DFT results

Formula  Space group  Functional  Remark  Result
Pt6GaSb  Fm-3m, no. 225  DFT-PBEsol  -  isotropic Poisson ratio (VRH) 0.377; longitudinal wave velocity of the polycrystalline aggregate 4.178 km s⁻¹; vt (polycrystal) 1.855 km s⁻¹; θD from the mean sound velocity 249.8 K
CuC2N3  Cmcm, no. 63  optB88-vdW  doubtful  mh* (harmonic average over directions) 1.015 m_0